Simulation summary

Task: estimate the DFT (r2SCAN) result for TiAuGa in F-43m.
Answer: VB1–VB2 splitting 0.00 eV

Task: estimate the DFT (r2SCAN) result for RbBiClF$_3$ in C2/m.
Answer: VB1–VB2 splitting 0.02 eV